First-principles data

Task: estimate the DFT-PBEsol result for the band of the Si-O stretch of O bonded to Hf and Si (mixed with the Hf-O stretch of O bonded to Hf and Si; one mode per cell) at the reacting site after the step O-HfCl3* + H2S → O-HfCl2(SH)* + HCl (earlier: HfCl4 binds at O-H and loses Cl as HCl) on hydroxylated α-cristobalite SiO₂(101) (single silanols, 4.9 OH/nm²) (1.6 nm² cell) (remark: not checked against measurements; the product may have lower forms; rough, from few k-points).
Answer: IR band intensity per simulation cell (sum over both field directions parallel to the surface) 200 km/mol